When an N vacancy in a stack of orthorhombic Hf0.5Zr0.5O2 between TiN(111) electrodes with 5.6 more O per nm² (3.5 Å inside the electrode from interface 1, at a site bonded to 6 Ti, 6.3×10¹³ per cm²) is calculated with r²SCAN (remark: one site in one model), the shortest distance between Ti atoms across the vacancy is 3.10 angstrom. We ran B2GP-PLYP-D3(BJ)//ωB97X-D3(BJ) on the process PtBr(CO)(g) + e⁻ → Pt(CO)(g) + Br⁺(g) + 2e⁻ (remark: not checked against measurements) and found that its thermochemical onset at 0 K is 14.18 eV.